First-principles data

* Ag2ZnSnS3Te in Cm: r2SCAN electron effective mass m* 0.11 m0
* HfNbZnC in P-3m1, No. 164: PBEsol DOS within ~0.2 eV of E_F 0.642 states/eV per atom, polycrystalline shear modulus in the Voigt-Reuss-Hill approximation 82.06 GPa, modulus of elasticity (Hill average) 208.0 GPa, elastic tensor component C11 286.6 GPa, elastic tensor component C12 83.62 GPa, elastic tensor component C13 96.84 GPa